Task: estimate the HSE06@PBE result for a 2D sheet of monoclinic ZrHf2S6 in C2/m, monoclinic (2 layers).
Answer: computed band gap 2.00 eV

Q: What does DFT-PBE give for tetragonal In2Sc4Y2CN7 in I-42m, tetragonal (middle pair) (remark: doubtful)?
A: The pair interaction energy E_int (negative values indicate attraction) is -0.098 eV.

Q: What does DFT-PBEsol give for monoclinic ordered GeSn1.5Si0.5N4 in C2, monoclinic?
A: The average distance from Si to its 4 nearest neighbors is 1.785 Å and the average distance from Sn to its 4 nearest neighbors is 2.034 Å.

Q: What does PBE+D3(BJ) give for a 2D sheet of hexagonal lead iodide (PbI2) in P63mc, hexagonal (4 layers)?
A: The energy of cleavage is 0.20 J/m2.

Q: What does DFT-PBE give for the (10-11) surface of rhombohedral nickel subsulfide (Ni3S2) in R32, rhombohedral (12.0 Å film) (remark: doubtful: it includes the strain energy of another functional's geometry)?
A: The surface formation energy is 0.64 J/m2.

Q: What does MACE-MPA-0 (machine-learned potential) give for tetragonal BiZnMgSbN4 in I-4m2, tetragonal?
A: The VRH shear modulus G is 51.60 GPa, the Hill Young's modulus EH is 137.9 GPa, the elastic stiffness c11 is 205.2 GPa, the elastic stiffness c12 is 148.4 GPa, the elastic stiffness c13 is 105.8 GPa and the elastic stiffness c33 is 161.3 GPa.

Task: estimate the DFT-PBEsol result for monoclinic Sn3Mg2O8(100) in C2/m, monoclinic (9.9 Å film).
Answer: electron affinity 3.88 eV

Q: What does DFT-PBEsol give for diamond (carbon)?
A: The speed of sound (longitudinal, polycrystalline) is 18.02 km s⁻¹, the speed of sound (shear waves, polycrystal) is 12.18 km s⁻¹ and the Debye temperature derived from elastic moduli is 2227 K.
In experiments on C (Fd-3m), the longitudinal speed of sound is 18 km/s (diamond, 293 K), the transverse speed of sound is 12300 m/s, or 12.3 km/s (diamond) and the Debye temperature is 1860 K (diamond, approximate).

Q: What does DFT-PBE give for the (010) surface of orthorhombic molybdenum diphosphide (MoP2) in Cmc21, orthorhombic (11.1 Å film) (remark: doubtful: it includes the strain energy of another functional's geometry)?
A: The surface formation energy is 1.27 J/m2.

Task: estimate the rSCAN result for tetragonal Zr2CN in P4/mmm, tetragonal.
Answer: DOS within ~0.4 eV of EF 0.242 states/eV per atom

Task: estimate the PW91 result for Cs2PtF6 in Fm-3m.
Answer: computed largest eigenvalue gap in the neighborhood of the Fermi level 2.857 eV and computed electronic gap between occupied and empty levels 2.857 eV

Task: estimate the vdW-DF-C09 result for a neutral Se vacancy defect (next to 3 W) in trigonal WTaS2Se2 in P3m1, trigonal (24-atom cell, from the pure elements) (remark: doubtful: it includes the strain energy of another functional's geometry).
Answer: E_form 3.36 eV